First-principles data

| crystal | space group | system | theory | remark | result |
|---|---|---|---|---|---|
| ZnInAlO4 | Imma | - | PBEsol+D3(BJ) | doubtful | directional harmonic mean hole mass ⟨1/mh*⟩⁻¹ 1.774 mₑ |
| ZnNi2O4 | Imma, No. 74 | -2.25% strain along the [100] axis, no transverse cell relaxation | DFT (PBE) | - | DOS within ~0.4 eV of EF 0.518 states/eV per atom; spin polarisation near the Fermi level 11.47 %; largest single-site spin moment (m_max) 1.089 μ_B; strain energy per atom 4.071 meV per atom; uniaxial tensile stress (negative in compression) -6.067 GPa |